Simulation summary

Compound, Case, Functional, Remark, "Highest temperature of the ALD window, scanned from 50 to 400 °C [°C]"
"thermal ALD of Ru on Ru(0001) from Ru(tmm)(CO)3, then N2O", "doses: 10 Pa for 2 s then 100 Pa for 10 s, with 5 s purges, tmm: trimethylenemethane", a mean-field microkinetic model on optB88-vdW//rev-vdW-DF2 (worse than guessing on published processes), "this model missed its lab check; the model has no sink for the precursor's carbon, so any that stays limits growth; no sign that the precursor is stable", 350
Rh thermal ALD on the Rh(111) surface with Rh(acac)3 as the precursor and H2O as the co-reactant, "doses: 10 Pa for 2 s then 100 Pa for 10 s, with 5 s purges, acac: acetylacetonate", a mean-field microkinetic model on r²SCAN+rVV10//rev-vdW-DF2 (worse than guessing on published processes), "this model missed its lab check; the model has no sink for the precursor's carbon, so any that stays limits growth; no sign that the precursor is stable; the slab's lower magnetic state isn't used", 400
"thermal ALD of Mo on Mo(110) from MoHCp(CO)3, then O3, then H2", "doses: 10 Pa for 2 s then 100 Pa for 10 s then 100 Pa for 10 s, with 5 s purges", a mean-field microkinetic model on RPBE//rev-vdW-DF2 (worse than guessing on published processes), "this model missed its lab check; the model has no sink for the precursor's carbon, so any that stays limits growth; no sign that the precursor is stable; saturation is unsure, as dense layers rebuild the surface; near this end, growth that counts as self-limited may still rise with the dose", 400